DFT results

r2SCAN+rVV10 gives magnesium bismuthate [P4_2/mnm] a modulus of rigidity (G) of 70 GPa and an elastic modulus of 181 GPa. r²SCAN predicts that BaZrAs2 [R-3m] has a modulus of rigidity (G) of 42 GPa and an elastic modulus of 104 GPa. r2SCAN+rVV10 predicts that YAl3I12 [R3c] has a modulus of rigidity (G) of 9 GPa and an elastic modulus of 22 GPa. r²SCAN gives OsSiAsP [Pnma] a modulus of rigidity (G) of 126 GPa and an elastic modulus of 304 GPa.